DFT-r2SCAN run on ZrNbP (zirconium niobium phosphide) in Pnma, no. 62 finished: magnetic moment = 0.00 μB per atom
r2SCAN+rVV10 run on NbBr3 (niobium bromide) in P63/mcm, no. 193 finished: volumetric mass density = 4.74 g/cm3, energy relative to competing phases = 77 meV per atom, cohesive energy = 3.83 eV per atom